Computed values

Task: estimate the DD-PBE0 on HSE06 geometries result for V_Si in β-silicon nitride (P6_3/m) (charge -1, spin 1/2, about C1 symmetry, nucleus: N with 1 N at 1.50 Å and 2 Si at 1.73 to 1.77 Å, part of the defect, 4.01 Å from the atom with the most spin).
Answer: isotropic ¹⁴N hfcc -0.18 MHz, ¹⁴N anisotropic hyperfine constant b (A∥ = a + 2b) 0.09 MHz, ¹⁴N nuclear quadrupole coupling constant 6.91 MHz and ∫(ρ↑ − ρ↓) dV over the atom's Voronoi cell 0.000 electrons